DFT results

formula & space group & method & remark & enthalpy of formation [eV per atom] \\
\hline
Ca2AgSn & Fm-3m & r²SCAN+SOC & - & -0.57 \\
GaZnMgAgS4 & I-4 & SevenNet-0 (machine-learned potential) & - & -0.80 \\
Zr3HfC4 & Pm-3m & WC & doubtful: it includes the strain energy of another functional's geometry & -1.02 \\
Pd2GaMg & Fm-3m & HSE & - & -0.87 \\